* InGaZnO4 (IGZO) [P2/m], Si-Zn pair (Si_Ga–Zn_Ga), Ga and Zn ordered in rows, charge 0, atom: Zn with 5 O at 1.98 to 2.22 Å, part of the defect: r²SCAN ground-state q_Bader(Zn) 1.34 e, defect-induced change in the Bader charge on zinc 0.01 e